First-principles data

shorted PbZr0.5Ti0.5O3-based FeCAP (P4mm phase, (001) orientation) with Ag(001) electrodes, 17 cation planes thick, ending in PbO, ordered alloy, fcc Ag strained to fit the film, single domain, at the interface that the polarization points away from
functional: r2SCAN+rVV10
remark: not checked against measurements; an interface reacted
areal density of contacts between oxygen in the film and silver in the electrode: 12.6 per nm²
closest O(film)···Ag(electrode) contact: 2.43 Å
mean interfacial bond length between film O and electrode Ag: 2.43 Å
areal density of contacts between lead in the film and silver in the electrode: 25.2 per nm²
closest Pb(film)···Ag(electrode) contact: 3.21 Å
mean interfacial bond length between film Pb and electrode Ag: 3.21 Å